When AlH₂Cl on Al-terminated Ni₂Al₃(101̄1) is calculated with RPBE//rev-vdW-DF2 (remark: the same calculation in rev-vdW-DF2 missed its lab check on binding energies), the free energy of adsorption with harmonic vibrational contributions at 200 °C and 10 Pa is -0.53 eV, the free energy of adsorption with harmonic vibrational contributions at 300 °C and 10 Pa is -0.27 eV and the free energy of adsorption with harmonic vibrational contributions at 400 °C and 10 Pa is -0.02 eV.
We ran HSE06 hybrid DFT on Ca on Hf's site next to W on Hf's site in monoclinic HfO2 (P21/c) (charge -1, spin 1/2, about C1 symmetry, nucleus: O with 1 W at 1.91 Å, 1 Hf at 2.03 Å and 1 Ca at 2.22 Å, 1.91 Å from the atom with the most spin) and found that its a_iso(¹⁷O) is 1.91 MHz, its anisotropic part b of the ¹⁷O hyperfine interaction (A∥ = a_iso + 2b) is -4.53 MHz, its net spin within the atom's Voronoi cell is 0.025 electrons and its p-projected spin magnetization within the atom's PAW sphere is 0.005 electrons.
We ran DFT-LDA on zinc- and germanium-codoped wurtzite GaN, with 12.5% and 12.5% of cation sites occupied, respectively (fully relaxed, one Ga₃₆Zn₆Ge₆N₄₈ SQS, lowest unconstrained polarization switching pathway found for 48 f.u.) (remark: not checked against measurements) and found that its polarization switching barrier is 111.3 meV per formula unit.
When the S_O–Na_Zn complex in wurtzite ZnO (charge +3, C1 but nearly Cs symmetry, local vibrational mode: the 6th highest of 6 found about its light atoms, mostly of atoms other than the defect's S, in a phonon gap) is calculated with r2SCAN meta-GGA (remark: its lab check passed, but had no case like this; further local modes may be missing), the vibrational frequency in the harmonic approximation is 307 cm^-1 and the harmonic wavenumber ω for the ³⁴S-labeled defect (³⁴S replacing its own ³²S) is 306 cm^-1.
We ran rev-vdW-DF2 on atomic H adsorbed on Al-terminated θ-CuAl2(001) precovered with 7.5 I per nm² (1.46 nm² cell) (remark: the surface itself rearranges; may include a further rebuilding of the surface) and found that its net Bader charge of the adsorbate is -0.84 e, its ΔΦ_ads is 0.06 eV and its highest harmonic vibrational frequency of the adsorbate is 1762 cm^-1.
When an O atom (bonded to 1 In, 2 Ga and 1 Zn; 2.46 Å from the defect) at an O vacancy holding one H (charge -1; as H on metal; the missing O was bonded to 2 In, 1 Ga and 1 Zn; nearest metals Zn at 1.8 Å, Ga at 2.0 Å, In at 2.2 Å, In at 2.6 Å and In at 3.3 Å) in a-InGaZnO (In:Ga:Zn = 3:2:1) is calculated with r2SCAN meta-GGA (remark: such values missed their lab check; a learned potential made the glass; it may ionize in a larger cell; metals trap two of the electrons, and in HSE06 such forms are almost never as stable as charge +1; includes a lasting rearrangement of the glass), the ¹⁷O quadrupolar coupling constant C_Q is 3.16 MHz and the asymmetry parameter of the nuclear quadrupole interaction is 0.53.
When Ir_Ga in beta-Ga₂O₃ (C2/m, #12) (6-fold O-coordinated Ga site, mean distance 2.00 Å, total magnetic moment 1 μB for q = +1 and 0 μB for q = 0) is calculated with DD-r2SCAN (remark: the host also self-traps holes; from an extrapolated curve; such barriers missed their lab check, and real ones can be far lower), the hole capture barrier E_b (classical, CCD, initial charge state q = 0) is 1.48 eV.
We ran r2SCAN+rVV10 on rescaled rev-vdW-DF2 geometries on H absorbed interstitially just under the (101̄0) surface of Ru (7 H adatoms per cell (10.1 nm⁻²), the most weakly bound one moved to its preferred site between 2.15 and 4.3 Å deep while the rest remain adsorbed) (remark: the same calculation in rev-vdW-DF2 missed its lab check on pure metals) and found that its ΔE relative to on-surface H is 0.82 eV.
We ran HSE06 on r2SCAN geometries on an O atom (bonded to 2 In and 2 Ga; 3.18 Å from the defect) at interstitial H (charge +1; as a hydroxyl; nearest metals Ga at 2.4 Å, Ga at 2.4 Å, Ga at 2.4 Å, In at 2.8 Å and In at 2.9 Å) in amorphous In-Ga oxide (In:Ga = 2:1) (remark: such values missed their lab check; a learned potential made the glass) and found that its ¹⁷O quadrupolar coupling constant C_Q is 1.54 MHz.
When a surface Sn atom (bonded to 5 O, and to O of the adsorbate; 1.5 Å below the adsorbate-free surface's top heavy atom; one of 2 alike) beside reacted HCOOH (split into CHO2 (on Sn) and H (on O)) on bare SnO₂ rutile (110) surface (adsorbed at an areal density of 0.78/nm²) is calculated with r2SCAN ΔSCF on r2SCAN+rVV10 geometries (remark: its lab check passed, but had no case like this; its calibration, in a metal, may not carry over; other products may be lower), the Sn 3d5/2 binding energy (referenced to the vacuum level of the adsorbate-free surface, calibrated to one measured line) is 493.37 eV.
When a Zn atom (bonded to 4 O; to 5 O without the defect; 2.42 Å from the defect) at an O vacancy (charge 0; the missing O was bonded to 3 In and 2 Zn; nearest metals Zn at 1.6 Å, In at 1.9 Å, In at 2.4 Å, Zn at 2.4 Å and In at 2.7 Å) in amorphous InZnO_x (In/Zn = 1/2) is calculated with r2SCAN meta-GGA (remark: such values missed their lab check; a learned potential made the glass; includes a lasting rearrangement of the glass), the QCC C_Q for Zn-67 is 17.8 MHz and the asymmetry parameter of the nuclear quadrupole interaction is 0.80.
We ran PBE0-D3(BJ)/SMD//B3LYP-D4 on the aqueous cleavage of the Si-O bond of Si(C(CH3)3)(CH3)2-OSiH3 (a cluster model of a silylated oxide or low-k film) by HF2⁻ (explicit solvation by 3 further H2O, 1 mol dm⁻³ etchant, associative mechanism as an alternative to the lowest route found) (remark: this method missed its lab check) and found that its Gibbs free energy barrier at 25 °C (largest rise from the reactants or any preceding minimum) is 112.1 kJ/mol.
We ran rev-vdW-DF2//r2SCAN+rVV10 on the reaction Cl* + H* → HCl(g) (recombinative desorption) at neighbouring atoms of two dimers in one row (Ge-Cl and Ge-H) on otherwise clean Ge(001)-(2×1) with the first atom dimerised to one P atom (2.56 nm² supercell) (remark: not checked against measurements) and found that its reaction energy to the separated products is 1.71 eV, its reaction energy, final state = products on the surface before desorption is 1.38 eV and its desorption energy of the volatile product is 0.33 eV.
When an ordered monolayer of the aminosilane C12H29NSi (O-H* + R-SiMe2(NMe2) → O-SiMe2R* + HNMe2, R = octyl) on hydroxylated α-Al₂O₃(11̄02) with 4.1 μ1-OH and 4.1 bridging OH per nm² is calculated with rev-vdW-DF2 (remark: this kind of calculation missed its lab check), the energetically most favourable coverage on a per-molecule basis, of 2.05 and 2.74 is 2.05 molecules/nm².
We ran r2SCAN+rVV10 on the reaction AlMe2* → AlMe* + Me* (further dissociation; following AlMe3 → AlMe2* + Me*; the grafted Al is bonded to three Co of the surface) on clean (0001) surface of Co (0.84 nm² supercell) and found that its Bader partial charge of the reacting cobalt atom at the transition state is -0.15 e, its Bader partial charge of the reacting aluminum atom at the transition state is 2.04 e and its Bader partial charge of the reacting carbon atom at the transition state is -0.57 e.
We ran LAK on r2SCAN geometries on an O atom (bonded to 2 In and 2 Ga; to 1 In and 2 Ga without the defect; 3.66 Å from the defect) at interstitial H (charge -1; as a hydroxyl; nearest metals Ga at 2.5 Å, Ga at 2.6 Å, Ga at 2.8 Å, Ga at 3.0 Å and Ga at 3.2 Å) in amorphous InGaO_x (In/Ga = 1/5) (remark: such values missed their lab check; a learned potential made the glass; metals trap two of the electrons, and in HSE06 such forms are almost never as stable as charge +1; includes a lasting rearrangement of the glass) and found that its ¹⁷O quadrupolar coupling constant C_Q is 2.53 MHz.
We ran r2SCAN meta-GGA on ferroelectric orthorhombic (Pca2_1) ZrO₂ with 3.12% uncompensated oxygen vacancies (per O site) (clamping: polar-phase (111) plane at +2% biaxial strain, orientation: lowest in energy for this phase, cell: Zr₃₂O₆₂) (remark: not checked against measurements) and found that its calculated energy band gap (counting any defect levels) is 1.51 eV.
When a gain peak (mostly the symmetric C-H stretch of CH3 bonded to Al) in the infrared difference spectrum (after less before, reacting groups only, field normal to the surface, 20 cm-1 line width) of the step O-SiMe3* + [AlMe2(OiPr)]2 → O-Al2Me3(OiPr)2* + SiMe4 (earlier: SiMe3(NMe2) binds at O-H and loses NMe2 as HNMe2) on hydroxylated (101) face of α-cristobalite SiO₂ with 4.9 OH nm⁻² present as single silanols (1.6 nm² surface cell) is calculated with r2SCAN+rVV10 (remark: such values missed their lab check in r2SCAN+rVV10; the product may have lower forms), the vibrational frequency in the harmonic approximation is 2992 cm^-1.
When the band of the N-H stretch of weakly hydrogen-bonded NH bonded to two Si (one mode per cell) at the reacting site after the step O-H* + HfCl4 → O-HfCl3* + HCl on β-Si3N4(0001) with 6.0 OH and 6.0 NH per nm² (1.5 nm² cell) is calculated with DFT (PBEsol) (remark: not checked against measurements; the product may have lower forms; rough, from few k-points), the infrared intensity per cell, sum of the two in-plane polarizations is 50 km/mol.
When the gas-phase DEA channel TiF₄(NH₃) + e⁻ → TiF₄⁻ + NH₃ is calculated with CCSD(T)//ωB97X-D3(BJ) (remark: not checked against measurements), the thermochemical threshold at 0 K is -0.84 eV.
When Cs single atom on defective free-standing 1H-WS₂ monolayer with a seven-atom vacancy (1 W + its 6 S neighbours) (relaxed adsorption geometry) is calculated with r2SCAN+rVV10 (remark: this method missed its lab check), the absolute out-of-plane displacement from the sheet mid-plane is 2.97 Å.
We ran HSE06 hybrid DFT on Ni_Si in sinoite (Si₂N₂O) (spin state with total moment 3 μB for defect charge -1 and 2 μB for defect charge -2) (remark: such values missed their lab check) and found that its photoluminescence linewidth at 0 K for recombination of a conduction-band electron with the defect in charge state -1 is 0.56 eV and its free-to-bound emission linewidth at 0 K (hole capture in charge state -2) is 0.56 eV.
When the reaction Ti-O + HBr → Ti-Br + H-O of one molecule with one Ti-O bond in glassy TiO₂ (one representative site, d(Ti–O) = 1.77 Å, ∠Ti–O–Ti = 155°, attacked Ti bound to 6 O, leaving O to 2 Ti) is calculated with rev-vdW-DF2 on r2SCAN+rVV10 geometries (remark: the same calculation in r2SCAN+rVV10 missed its lab check on reaction energies; a learned potential made the glass; other bonds change too; the search is unsure in glasses with a metal; the molecule splits at another bond first; the attacked bond doesn't fully break), the E(product) − E(empty glass) − E(free molecule) is 1.86 eV.
We ran transition-state theory on RPBE//r2SCAN+rVV10 on the etch step Cl2(g) → Cl (on a further Si) + Cl (on the site's own Si and its neighbour Si), with the surface's Si-Si and Si-Si parted (the first reaction of Cl2 near the Si-Si back bond of (*Si)(*SiH)2SiCl) on Si(110) with a single hydrogen atom chemisorbed on each first-layer silicon atom (cell area 1.25 nm²) (remark: r2SCAN+rVV10 missed its lab check on barriers; a lower path may exist; another bond may react more easily) and found that its log10 of the reaction rate per free site in s⁻¹ from the gas phase at 1 Torr and 25 °C is -13.6, its log10 of the reaction rate per free site in s⁻¹ from the gas phase at 1 Torr and 250 °C is -6.6 and its log10 of the reaction rate per free site in s⁻¹ from the gas phase at 1 Torr and 600 °C is -2.7.
We ran r2SCAN ΔSCF on r2SCAN+rVV10 geometries on a C atom (in C5H5Mg; bonded to H, 2 C and Mg; one of 5 alike) of the adsorbed product of the step Ge-H* + MgCp2 → Ge-Mg(C5H5)* + CpH on Ge(100)-(2×1) with the dangling bond of every dimer atom saturated by one H (adsorbed at an areal density of 0.78/nm²) (remark: its lab check passed, but had no case like this; the product may have lower forms) and found that its C 1s binding energy (referenced to the vacuum level of the adsorbate-free surface, calibrated to one measured line) is 289.51 eV.
When interstitial Ga (Gaᵢ) diffusion in rhombohedral perovskite LaAlO₃ (path: the lowest for long-range travel along one line, charge +3) is calculated with DFT (PBEsol) (remark: rough, as the host's stress is far from linear; a rival form or path lies close; not checked against measurements), the lowest principal value of the elastic dipole difference, saddle point minus orientation-averaged ground state (positive = expansive) is -5.8 eV, the middle principal value of the elastic dipole difference between the transition state and the orientational average of the ground state, positive for expansion is -3.7 eV and the max. principal value of the migration dipole tensor, transition state minus orientational average of the ground state (> 0 for expansion) is 26.2 eV.
We ran r2SCAN+rVV10 on polar orthorhombic (Pca21) Hf0.5Zr0.5O2 with Ga on 12.5% of the cation sites and compensating vacancies on 3.12% of the O sites (clamped to the polar phase's (111) plane at +2% biaxial strain, in its own lowest orientation, one quasi-random Hf14Zr14Ga4O62 cell) (remark: the best-oriented polar phase is strongly distorted) and found that its volume per cation is 33.98 Å3 and its mean in-plane stress (tensile positive) is 4.7 GPa.
When the gas-phase dissociative ionization e⁻ + BMe2Ph → BMePh + CH3⁺ + 2 e⁻ is calculated with ωB97M-V//ωB97X-D3(BJ) (remark: not checked against measurements), the thermochemical threshold at 0 K is 14.24 eV.
When a Si dangling bond (backed by two Si and one Ge, a centre of the Pb family) with added H near the interface of SiO₂ on biaxially strained Si₀.₇₅Ge₀.₂₅(001) (in-plane lattice constant of Si) (0.9 Å deep in Si₀.₇₅Ge₀.₂₅, measured from interface 1) is calculated with HISS (remark: one site in one model; a lower structure may be missing; the same calculation in HSE06 missed its lab check), the ΔE(passivation) with H₂ molecules as the source or sink of atoms, for ε_F at midgap in Si₀.₇₅Ge₀.₂₅ (negative values exothermic) is -1.24 eV.
We ran PW6B95-D3(BJ)//ωB97X-D3(BJ) on an intermediate of the gas-phase ligand exchange ScCp2Cl + AlCl3 → ScCpCl2 + AlCpCl2 (singlet, with both the old and the new bonds) (remark: not checked against measurements) and found that its H_rel (298 K, separated reactants as zero) is -76.1 kJ/mol.
When a missing oxygen atom with 2 added hydrogen atoms near the interface of o-HfO₂(100) on a-SiO₂ (depth into orthorhombic HfO₂ from interface 1: 0.3 Å) is calculated with HISS (remark: one site in one model; shallow levels aren't counted; the passivant doesn't stay bonded at the defect; includes a wider rearrangement of the stack; its depth differs with its charge), the stable charge state with the Fermi level at the VBM of orthorhombic HfO₂ is 4 e and the thermodynamically stable charge state at E_F = E_CBM of orthorhombic HfO₂ is 0.00 e.
We ran HSE06 hybrid DFT on an N vacancy near the interface of Si3N4 on GaN(1-100) (1.3 Å into the amorphous Si3N4 from interface 2, at a site bonded to 3 Si) (remark: one site in one model; the defect moves or rebonds away from this site; not converged with the cell's size; this method missed its lab check) and found that its thermodynamic charge transition level ε(+3/+1) referenced to the GaN valence band maximum is 1.91 eV, its trap level (+3/+1) below E_C of GaN is 1.30 eV, its (+3/+1) charge transition level above the VBM of amorphous Si₃N₄ is 0.91 eV and its thermodynamic transition level (+3/+1), energy below the conduction band minimum of amorphous Si₃N₄ is 3.53 eV.